* ordered Cd<sub>0.5</sub>Hg<sub>0.5</sub>O (I-42d, tetragonal): PBEsol+SOC (remark: doubtful: the gap is so narrow that the bands may be crossed or inverted) theoretical E<sub>g</sub>^dir 0.136 eV
* davemaoite (calcium metasilicate) (Pm-3m, cubic), -0.75% (001) biaxial strain: r²SCAN theoretical E<sub>g</sub>^dir 6.003 eV